An In atom (bonded to 6 O at 2.04 to 2.53 Å) in amorphous InGaZnO4 (defect-free, quenched sample 8) was studied in HSE06 on r²SCAN geometries (remark: such values missed their lab check, which had only other elements; a learned potential made the glass), where its nuclear quadrupole interaction constant C_Q(¹¹⁵In) equals -251 MHz.
Within transition-state theory on HSE06-D3(BJ)//r²SCAN+rVV10, the reaction [C2H3O2]* + Mo(MeCp)(CO)2(NO) → [C2H3O2]Mo(MeCp)(CO)(NO)* + CO (Mo(MeCp)(CO)2(NO) = dicarbonyl(methylcyclopentadienyl)(nitrosyl)molybdenum) at a full inhibitor layer of acetic acid (bound by AcOH + OH* → C2H3O2* + H2O; 5.4 per nm²) on amorphous Al<sub>2</sub>O<sub>3</sub> with 7.2×10¹⁴ OH/cm² (10 Pa gas pressure, 1.11 nm² cell) (remark: not checked against measurements; from a constrained structure, not a true saddle; one patch of a glass that a learned potential made; the reference layer relaxed to a lower form; the slab has a lower form; with estimated vibrations) is found to have a log10(r<sub>net</sub> / s⁻¹) per site at 150 °C, competing reactions neglected of -15.2, a log10(r<sub>net</sub> / s⁻¹) per site at 250 °C, competing reactions neglected of -12.7 and a log10(r<sub>net</sub> / s⁻¹) per site at 350 °C, competing reactions neglected of -11.0.
A Mo-on-W substitution (MoW) in W<sub>2</sub>C (ditungsten carbide) in P-31m was studied in PBEsol on r²SCAN geometries (remark: not checked against measurements), where its solution energy of Mo relative to bulk Mo and bulk W equals -0.20 eV.
An ordered monolayer of the alcohol C8H18O (R-OH → RO* + ½ H2, R = octyl) on bare (0001)-oriented cobalt surface (4.76 molecules/nm², 1 per cell) was studied in r²SCAN+rVV10 on rev-vdW-DF2 geometries (remark: this kind of calculation missed its lab check; such changes were mostly too negative), where its coating-induced work function change equals -2.12 eV.